Calculated properties

Calculations on an In atom (bonded to 6 O at 2.07 to 2.30 Å) in amorphous In-Ga mixed oxide with a molar In-to-Ga ratio of 1:1 (quenched sample no. 2, free of defects) with r2SCAN with semicore states (remark: such values missed their lab check, which had only other elements; a learned potential made the glass) yield a quadrupole coupling C_Q of ¹¹⁵In of -286 MHz. With rev-vdW-DF2, we obtain for Pd in place of one Ti atom 1.0 Å below the Si-terminated C54-TiSi2(111) surface (axes a < b < c) (remark: this method missed its lab check on pure metals; the clean surface is partly reconstructed) a substitution energy (Pd taken from solid Pd, Ti returned to solid Ti) of 0.57 eV and a segregation energy (from the like site 4.7 Å deep, negative if this site is favored) of -1.06 eV. With transition-state theory on rev-vdW-DF2//r2SCAN+rVV10, we obtain for 1-hexene adsorbed on a-Si3N4 surface bearing 4.3 NH2 groups and 4.3 NH groups per nm² (1.16 nm² supercell) (remark: not checked against measurements; one patch of a glass that a learned potential made; the slab has a lower form) a Arrhenius activation energy of molecular desorption (250 °C) of 0.50 eV, a log10 of the rate constant of molecular desorption in s⁻¹ (150 °C) of 10.8, a log10 of the rate constant of molecular desorption in s⁻¹ (250 °C) of 12.0 and a log10 of the rate constant of molecular desorption in s⁻¹ (350 °C) of 12.7. Calculations on HfO2:Te (Pca2₁, Te on 12.5% of cation sites) (fully relaxed, one Hf28Te4O64 SQS, uniform switching through the tetragonal P4_2/nmc structure) with DFT (r2SCAN) (remark: not checked against measurements; the tetragonal structure is distorted) yield a switching barrier of 108.9 meV per formula unit, an energy of the reversed state relative to the start, with the dopants left in place of 1.3 meV per formula unit and a spontaneous polarization (half the charge switched along c) of 41.8 μC/cm². Calculations on gaseous SiCl3(OPh) (name: trichloro(phenoxy)silane) with ωB97M-V without VV10//ωB97X-D3(BJ) (remark: not checked against measurements) yield a mean static electronic polarizability of 19.9 Å³. Calculations on an O atom (bonded to 2 In, 1 Ga and 1 Zn; 3.48 Å from the defect) at interstitial H (charge -1; as H on metal; nearest metals Zn at 1.6 Å, In at 1.8 Å, Ga at 2.5 Å, Zn at 3.0 Å and In at 3.2 Å) in InGaZnO4 (amorphous, quench rate = 270 K/ps) with DFT (r2SCAN) (remark: such values missed their lab check; a learned potential made the glass; usually not the lowest form at this charge) yield a quadrupole coupling C_Q of ¹⁷O of -2.28 MHz and a field-gradient asymmetry η of 0.89. Calculations on the dipolar dissociation (DD) channel e⁻ + MoCl3I → Cl⁻ + [MoCl2I]⁺ + e⁻ (gas phase) with r2SCAN-D4//ωB97X-D3(BJ) (remark: not checked against measurements) yield a thermochemical threshold energy at 0 K of 8.61 eV. Calculations on the gas-phase dissociative electron attachment e⁻ + RuCp(SiH3)(CO) → Ru(SiH3)(CO) + Cp⁻ with r2SCAN-D4//ωB97X-D3(BJ) (remark: not checked against measurements) yield a thermochemical threshold energy at 0 K of 2.43 eV. With r2SCAN on r2SCAN+rVV10 geometries, we obtain for a surface Ru atom (bonded to 9 Ru, and to 2 C of the adsorbate; 0.1 Å above the adsorbate-free surface's top heavy atom) beside intact adsorbed hexafluoroacetylacetone (enol) on pristine Ru(0001) (θ = 0.99 nm⁻²) a Bader charge of Ru (ground state) of 0.07 e and a Bader charge of Ru (with the core hole, counting its charge) of -0.23 e. Calculations on the gas-phase dissociative ionization e⁻ + IrCp(PMe3) → IrCp + PMe3⁺ + 2 e⁻ with ωB97M-V//ωB97X-D3(BJ) (remark: not checked against measurements) yield a thermochemical threshold energy at 0 K of 10.65 eV. Calculations on Ti(CH3)Cp2 adsorbed on Al-terminated Al3Ti(110) with r2SCAN+rVV10//rev-vdW-DF2 (remark: the same calculation in rev-vdW-DF2 missed its lab check) yield a formation energy (against Ti(s), CH4(g) and H2(g)) of 11.21 eV. With r2SCAN ΔSCF on r2SCAN+rVV10 geometries, we obtain for a C atom (bonded to O and 2 C) of intact adsorbed hexafluoroacetylacetone (enol) on hydroxylated monoclinic HfO2(-111), with 2.3 terminal OH and 2.3 bridging OH per nm² (coverage 0.76 per nm²) (remark: not checked against measurements; at best metastable, as a reacted form is lower; a bond of the surface opens) a core-level C 1s binding-energy shift (relative to C bonded to O and 2 C in gaseous Hhfac, 1.23, 1.43 and 1.54 Å from its heavy neighbours) of -2.30 eV, an initial-state part of the C 1s shift (relative to C bonded to O and 2 C in gaseous Hhfac, 1.23, 1.43 and 1.54 Å from its heavy neighbours) of -0.93 eV and a final-state (screening) part of the C 1s shift (relative to C bonded to O and 2 C in gaseous Hhfac, 1.23, 1.43 and 1.54 Å from its heavy neighbours) of -1.37 eV. With LAK on r2SCAN geometries, we obtain for an O atom (bonded to 1 In and 3 Zn; 2.51 Å from the defect) at an O vacancy holding one H (charge -1; as H on metal; the missing O was bonded to 1 In and 3 Zn; nearest metals In at 1.4 Å, Zn at 1.8 Å, Zn at 2.1 Å, Zn at 2.7 Å and Zn at 3.3 Å) in amorphous In-Zn oxide (In:Zn = 1:3) (remark: such values missed their lab check; a learned potential made the glass; it may ionize in a larger cell; metals trap two of the electrons, and in HSE06 such forms are almost never as stable as charge +1) a quadrupole coupling C_Q of ¹⁷O of -1.21 MHz. Calculations on initially bare Al(100), after adsorbing 25.1 H per nm² (1.27 nm² cell) with r2SCAN+rVV10 (remark: a rebuilt layer, which a real surface needn't reach; from a provisional projection) yield a mean ICOHP of the intact back bonds to Al before the modification (surface Al bonded to 3 H of the added atoms) of -2.05 eV and a mean ICOHP of the intact back bonds to Al after the modification (surface Al bonded to 3 H of the added atoms) of -1.42 eV. With scalar-relativistic LDA, we obtain for an isolated pair of neutral Mn and Ni atoms (lowest electronic state found, relative to the separate atoms) (remark: not checked against measurements) an interaction energy (2 Å apart) of -3.391 eV. Calculations on CH3CH2CH2C adsorbed on the Si-terminated (112) surface of tetragonal WSi2 with rev-vdW-DF2 yield a shortest bond from adsorbate C to surface Si of 1.84 Å, a shortest bond from adsorbate C to surface W of 2.29 Å and a longest C-C bond length within the adsorbate of 1.54 Å.